Simulation summary

- Zr2NbC3 (space group P-3m1), (01-12) surface: DFT (r2SCAN) work function 3.58 eV
- Y₃Zn₁₁ (space group Immm): DFT (r2SCAN) volume 17.4 Å³ per atom